Computed values

NiIr [P-6m2] | r²SCAN | partial DOS of Ni 3d states at EF per eV and Ni atom: 1.41 | partial DOS of Ir 5d states at EF per eV and Ir atom: 0.79
Bi2InSe4 [R-3m] | r²SCAN+rVV10 | Vzz(Bi): -5.71 ×10²¹ V/m² | bismuth electric field gradient (EFG) asymmetry parameter: 0.00 | magnitude of CQ(Bi): 58.3 MHz | max. NQR freq. (Bi): 9.71 MHz | Vzz(In): 0.59 ×10²¹ V/m² | indium electric field gradient (EFG) asymmetry parameter: 0.00
Zn₂Au₆Pd [C2/m] | r²SCAN | Drude plasma frequency: 6.69 eV | root-mean-square Fermi velocity: 10.3 ×10⁵ m/s | resistivity–mean free path product (ρλ): 12.2 ×10⁻¹⁶ Ω m² | min. plasma freq.: 6.14 eV | largest principal plasma frequency: 7.32 eV | ρλ along the most favorable axis: 10.6 ×10⁻¹⁶ Ω m²
SnRb₂O₂S [Cmcm] | r²SCAN | ΔE(VB1–VB2): 0.26 eV
AgIn4GaSe8 [P-42m] | r²SCAN+rVV10 | me* (DOS): 0.14 m_e | electron effective density of states (Nc) at 300 K: 1.4e+18 per cm³ | energy separation between the two lowest conduction bands: 1.15 eV | hole effective mass mp*: 1.3 m_e | hole density-of-states effective mass: 4.6 m_e | valence band effective density of states Nv at 300 K: 2.5e+20 per cm³
Pd₄La₂CaAs₄ [Pmmm] | r²SCAN | ratio of absorption cross-section to particle volume for a small sphere suspended in water at wavelengths of 400 to 700 nm: 13 μm²/μm³ | ratio of absorption cross-section to particle volume for a small sphere suspended in water at wavelengths of 700 to 1350 nm: 6.3 μm²/μm³
RhNbP [P6̄2m] | r²SCAN | reflectance at 450 nm: 47 % | reflectance at 550 nm: 47 % | reflectance at 633 nm: 58 % | reflectance at 650 nm: 57 %
CsYTiSe4 [P21/m] | r²SCAN+rVV10 | mean energy of the filled selenium 4p states measured from the valence band edge: -1.78 eV